## CsIF6 (space group R-3)
r2SCAN results
hole mass (in the ab plane): 16 m_e
hole mass (along c): 20 m_e

## Na2Sc3Cl8 (space group Cm)
r2SCAN results
hole mass (along b): 3.1 m_e

## trigonal CaIr2P2 (space group P3221)
r2SCAN results
hole mass (in the ab plane): 1.1 m_e
hole mass (along c): 0.57 m_e

## tetragonal GdTm(PO4)2 (space group I-4m2)
r2SCAN results
hole mass (in the ab plane): 2.5 m_e
hole mass (along c): 8.1 m_e

## monoclinic Ba2(O2)F2 (space group C2/m)
r2SCAN results
hole mass (along b): 4.3 m_e
hole mass (along a): 7.9 m_e

## monoclinic Co2InBr8 (space group C2/m)
r2SCAN+U+rVV10 results
hole mass (along b): 0.61 m_e
hole mass (at 16° from the normal to the bc plane): 7.4 m_e
hole mass (at 16° from c): 22 m_e

## monoclinic CaGeO3 (space group C2/c)
r2SCAN results
hole mass (at 12° from [101]): 2.7 m_e
hole mass (along b): 3.7 m_e
hole mass (at 7° from [10−1]): 3.9 m_e

## tetragonal CeCuNTe (space group P4/nmm)
r2SCAN results
hole mass (in the ab plane): 0.46 m_e
hole mass (along c): 1.0 m_e

## Cs2OsBr2Cl4 (space group I4/mmm)
r2SCAN+rVV10 results
hole mass (in the ab plane): 4.7 m_e
hole mass (along c): 3.6 m_e

## monoclinic RbKAgAs (space group P21/m)
r2SCAN+rVV10 results
hole mass (at 5° from [101]): 3.1 m_e
hole mass (along b): 3.5 m_e
hole mass (at 8° from [10−1]): 8.4 m_e

## monoclinic Ca2MnGeO6 (space group P21/c)
r2SCAN+U results
hole mass (at 4° from the normal to the ab plane): 4.1 m_e
hole mass (at 4° from a): 4.3 m_e
hole mass (along b): 6.2 m_e

## trigonal KCuHgF6 (space group P312)
r2SCAN results
hole mass (in the ab plane): 11 m_e

## rhombohedral Ca2TeI2 (space group R-3m)
r2SCAN+rVV10 results
hole mass (in the ab plane): 0.72 m_e
hole mass (along c): 13 m_e

## tetragonal Rb2AgZnF6 (space group I4/mmm)
r2SCAN results
hole mass (in the ab plane): 2.9 m_e
hole mass (along c): 0.88 m_e

## monoclinic RbAg2PSe2S2 (space group C2)
r2SCAN+rVV10 results
hole mass (at 3° from the normal to the ab plane): 0.31 m_e
hole mass (along b): 0.45 m_e
hole mass (at 3° from a): 1.0 m_e

## triclinic MnP3O9 (space group P-1)
r2SCAN+U results
hole mass (at 6° from a): 15 m_e
hole mass (at 6° from the normal to the ac plane): 30 m_e

## orthorhombic PbHoCuSe3 (space group Pnma)
r2SCAN results
hole mass (along b): 0.48 m_e
hole mass (along a): 1.6 m_e
hole mass (along c): 2.2 m_e

## triclinic C11H16Cl2CuN4 (space group P-1)
r2SCAN+rVV10 results
hole mass (at 16° from [01−1]): 12 m_e
hole mass (at 12° from the normal to the bc plane): 48 m_e

## rhombohedral Sr2AuP (space group R-3m)
r2SCAN+rVV10 results
hole mass (in the ab plane): 3.7 m_e
hole mass (along c): 3.2 m_e

## C12H10Cl2N2 (space group P21/c)
r2SCAN+rVV10 results
hole mass (along b): 2.4 m_e
hole mass (at 3° from the normal to the ab plane): 6.3 m_e
hole mass (at 3° from a): 27 m_e

## orthorhombic BaPbGa4O8 (space group Imm2)
r2SCAN results
hole mass (along a): 4.8 m_e
hole mass (along b): 5.0 m_e
hole mass (along c): 10 m_e

## monoclinic Ac(NO3)2Br (space group C2/c)
r2SCAN results
hole mass (along b): 5.8 m_e
hole mass (at 3° from [10−1]): 11 m_e
hole mass (at 23° from [101]): 29 m_e

## monoclinic Li3BaSb2 (space group C2/m)
r2SCAN+rVV10 results
hole mass (along b): 0.23 m_e
hole mass (at 8° from the normal to the ab plane): 0.67 m_e
hole mass (at 8° from a): 3.6 m_e

## monoclinic Ba(IO3)2·H2O (space group C2/c)
r2SCAN results
hole mass (at 9° from c): 2.7 m_e
hole mass (at 9° from the normal to the bc plane): 7.4 m_e
hole mass (along b): 24 m_e

## orthorhombic U2O2Cl5 (space group Cmmm)
r2SCAN+U results
hole mass (along b): 1.9 m_e
hole mass (along a): 4.9 m_e

## RbBiCu2F8 (space group I422)
r2SCAN results
hole mass (in the ab plane): 4.9 m_e

## orthorhombic Cs4LiPu3O12 (space group Fmm2)
r2SCAN results
hole mass (along b): 39 m_e

## rhombohedral RbK2Au3Sb2 (space group R-3m)
r2SCAN+rVV10 results
hole mass (in the ab plane): 0.68 m_e
hole mass (along c): 0.26 m_e

## orthorhombic CsSr2NpO5 (space group Immm)
r2SCAN results
hole mass (along b): 30 m_e

## ZnBeGe2N4 (space group I-4)
r2SCAN results
hole mass (in the ab plane): 0.85 m_e
hole mass (along c): 1.1 m_e

## monoclinic C8H16Br4S2Te (space group P21/c)
r2SCAN+rVV10 results
hole mass (at 3° from a): 2.1 m_e
hole mass (along b): 6.4 m_e
hole mass (at 3° from the normal to the ab plane): 19 m_e

## monoclinic CsSrVSe4 (space group P21/m)
r2SCAN+rVV10 results
hole mass (along b): 0.43 m_e
hole mass (along a): 2.9 m_e
hole mass (normal to the ab plane): 34 m_e